Computed values

At the GGA-PBEsol level, monoclinic VTa₂C₃ [C2/c] ([100]–[010] shear strain: +1.12%) shows a density of states within about 0.4 eV of the Fermi energy of 0.438 states/eV per atom, an E(ε) − E(0) of 0.794 meV atom⁻¹ and a shear stress τ of 2.253 GPa.